Simulation summary

LaScP (P4/nmm) by DFT-r2SCAN => interband ε_2 at 3 eV 8.6, interband ε_2 at 5 eV 8.4
tetragonal RuRh3Zn2 (P4/mmm, No. 123) by DFT-r2SCAN => interband ε_2 at 0.5 eV 126, interband ε_2 at 0.75 eV 76, interband ε_2 at 1 eV 63, interband ε_2 at 1.25 eV 59, interband ε_2 at 1.5 eV 47, interband ε_2 at 2 eV 30